DFT results

crystal; space group; system; theory; remark; calculated electronic band gap [eV]
TaW3S8; #8; biaxially strained by +2% in the (100) plane; r²SCAN+rVV10; -; 0.0
HfZr3O8; #111; biaxially strained by +2% in the (001) plane; GW (G₀W₀@PBE); -; 5.2
Cs3KAg2Sb2; #6; -; HSE06@PBE; -; 1.6
In3SbP2; #119; biaxially strained by -1.5% in the (110) plane; LDA+SOC; doubtful: so small a gap may close between the k-points; 0.0